DFT results

We ran a mean-field microkinetic model on optB88-vdW//rev-vdW-DF2 (worse than guessing on published processes) on Ni(PF3)4/SiHCl3/H2 thermal ALD of NiSi (dosed in that order) on Ni/Si-terminated NiSi(111) (doses: 10 Pa for 2 s then 100 Pa for 10 s then 100 Pa for 10 s, with 5 s purges) (remark: this model missed its lab check; no growth of NiSi; that may be false, as this functional puts deposition too far uphill; not yet steady) and found that its net growth per cycle (GPC) of Ni at 300 °C is -0.026 atoms/nm² and its net growth per cycle (GPC) of Si at 300 °C is -0.055 atoms/nm².
When thermal ABC-type ALD of NiSi2 (A = NiCl2, B = Si2Cl6, C = H2) on Si-terminated NiSi2(111) (doses: 10 Pa for 2 s then 100 Pa for 10 s then 100 Pa for 10 s, with 5 s purges) is calculated with a mean-field microkinetic model on rev-vdW-DF2 (worse than guessing on published processes) (remark: this model missed its lab check; growth from the precursor alone may be false; some by-products' volatility is assumed; saturation is unsure, as dense layers rebuild the surface; by-products leave only because the model's crowding weakens their binding; unlimited, CVD-like growth from an endless supply of gas, off the film's composition, with solid NiCl2 favoured), the net growth per cycle (GPC) of Ni at 300 °C is 1.4 atoms/nm² and the net growth per cycle (GPC) of Si at 300 °C is 0.00 atoms/nm².
We ran a mean-field microkinetic model on r2SCAN+rVV10//rev-vdW-DF2 (worse than guessing on published processes) on AB-type thermal ALD of Ni2Si (A = NiCl2, B = SiH4) on the Ni-terminated δ-Ni2Si(100) surface in the b < a < c cell setting (doses: 10 Pa for 2 s then 100 Pa for 10 s, with 5 s purges) (remark: this model missed its lab check; growth from the precursor alone may be false; some by-products' volatility is assumed; saturation is unsure, as dense layers rebuild the surface; self-limited growth, off the film's composition; the amount may depend on the film's assumed reach) and found that its net growth per cycle (GPC) of Ni at 100 °C is 22 atoms/nm² and its net growth per cycle (GPC) of Si at 100 °C is 43 atoms/nm².